DFT results

crystal  symmetry  case  method  remark  result
GaN  -  Ga-on-N antisite, charge -1, spin 1/2, about Cs symmetry, nucleus: N with 4 Ga at 1.91 to 1.98 Å, 3.27 Å from the atom with the most spin  DD-PBE0 on HSE06 geometries  -  ¹⁴N Fermi contact hyperfine constant 9.27 MHz; b(¹⁴N) in A∥ = a + 2b 1.51 MHz; e²Qq/h (¹⁴N) -0.78 MHz; N↑ − N↓ in the atom's Voronoi cell 0.033 electrons
sinoite (Si$_2$N$_2$O)  -  vacancy–F defect pair (V$_\text{Si}$–F$_\text{O}$), charge -1, spin 1, about C1 symmetry, nucleus: N with 2 Si at 1.69 to 1.71 Å, 3.04 Å from the atom with the most spin  DD-PBE0 on HSE06 geometries  -  ¹⁴N Fermi contact hyperfine constant 21.5 MHz; b(¹⁴N) in A∥ = a + 2b 18.3 MHz; e²Qq/h (¹⁴N) 5.10 MHz; N↑ − N↓ in the atom's Voronoi cell 0.807 electrons
β-Si$_3$N$_4$  P6$_3$/m, no. 176  O–vacancy defect pair (O$_\text{i}$–V$_\text{Si}$), charge +3, spin 1/2, about C1 symmetry, nucleus: N with 1 N at 1.36 Å and 2 Si at 1.77 to 1.83 Å, 1.36 Å from the atom with the most spin  r²SCAN on HSE06 geometries  in a test radical the isotropic part was over 25% off the all-electron value  ¹⁴N Fermi contact hyperfine constant 5.93 MHz; b(¹⁴N) in A∥ = a + 2b 6.48 MHz
BN  F$\bar{4}$3m, no. 216  O replacing N, charge 0, spin 1/2, about Td symmetry, nucleus: N with 4 B at 1.56 to 1.57 Å, 2.98 Å from the atom with the most spin, mean of 6 alike  DD-PBE0 on HSE06 geometries  this charge is never the stable one; may not be the lowest state of this charge; not fully relaxed; the cell is far too small for this state  ¹⁴N Fermi contact hyperfine constant 14.6 MHz; b(¹⁴N) in A∥ = a + 2b -0.02 MHz; e²Qq/h (¹⁴N) -0.03 MHz; N↑ − N↓ in the atom's Voronoi cell 0.004 electrons
AlN  -  N–H defect pair (N$_\text{i}$–H$_\text{i}$), charge -1, spin 1/2, about Cs symmetry, nucleus: N with 1 H at 1.01 Å and 3 Al at 1.78 to 1.95 Å, part of the defect, 2.0 Å from the atom with the most spin  DD-PBE0 on HSE06 geometries  this charge is never the stable one  ¹⁴N Fermi contact hyperfine constant 109 MHz; b(¹⁴N) in A∥ = a + 2b 8.96 MHz; e²Qq/h (¹⁴N) 3.64 MHz; N↑ − N↓ in the atom's Voronoi cell 0.175 electrons
baddeleyite-type HfO$_2$  -  N–F defect pair (N$_\text{i}$–F$_\text{O}$), charge +1, spin 1/2, on the O site with 3 Hf at a mean 2.08 Å, about C1 symmetry, nucleus: N with 1 O at 1.39 Å and 4 Hf at 2.20 to 2.92 Å, part of the defect and with the most spin  DFT-HSE06  this charge is never the stable one  ¹⁴N Fermi contact hyperfine constant 25.9 MHz; b(¹⁴N) in A∥ = a + 2b 38.9 MHz; e²Qq/h (¹⁴N) -6.11 MHz; EFG asymmetry parameter η 0.69; N↑ − N↓ in the atom's Voronoi cell 0.727 electrons; N$_s$↑ − N$_s$↓ in the atom's PAW sphere 0.018 electrons
bixbyite In$_2$O$_3$  Ia$\bar{3}$, no. 206  Si–N defect pair (Si$_\text{In}$–N$_\text{O}$), charge +3, spin 1/2, on the In site with 6 O at a mean 2.19 Å, about C1 symmetry, nucleus: N with 1 O at 1.36 Å and 1 Si at 1.79 Å, part of the defect and with the most spin  r²SCAN on HSE06 geometries  in a test radical the isotropic part was over 25% off the all-electron value  ¹⁴N Fermi contact hyperfine constant 55.0 MHz; b(¹⁴N) in A∥ = a + 2b 37.5 MHz
cubic diamond (C)  -  N at a substitutional site, charge 0, spin 1/2, about C3v symmetry, nucleus: N with 3 C at 1.47 Å, part of the defect, 2.04 Å from the atom with the most spin  r²SCAN on HSE06 geometries  in a test radical the isotropic part was over 25% off the all-electron value  ¹⁴N Fermi contact hyperfine constant 81.7 MHz; b(¹⁴N) in A∥ = a + 2b 10.4 MHz
4H-SiC  -  N–F defect pair (N$_\text{i}$–F$_\text{C}$), 4H polytype, charge +1, spin 1/2, on the hexagonal site of C, about Cs symmetry, nucleus: N with 3 Si at 1.78 to 1.86 Å and 1 F at 1.96 Å, part of the defect and with the most spin  PBEsol on HSE06 geometries  a lower, rearranged state exists  ¹⁴N Fermi contact hyperfine constant 21.5 MHz; b(¹⁴N) in A∥ = a + 2b 28.5 MHz; e²Qq/h (¹⁴N) 1.28 MHz; N↑ − N↓ in the atom's Voronoi cell 0.538 electrons